1. LiO$_6$ScTi$_2$ (Pmc2$_1$): DFT (r2SCAN) density 3.99 g/cm³, cohesive energy 6.53 eV/atom
2. BaCuSbSe$_3$ (Cmcm): r²SCAN+rVV10 density 6.06 g/cm³, energy above competing phases 24 meV/atom, cohesive energy 3.85 eV/atom
3. NaMn2CuAs2 (Amm2): DFT (r2SCAN) density 5.06 g/cm³, energy above competing phases 31 meV/atom, cohesive energy 3.32 eV/atom
4. Na2YScO4 (I-4m2): DFT (r2SCAN) density 4.09 g/cm³, energy above competing phases 55 meV/atom, cohesive energy 5.74 eV/atom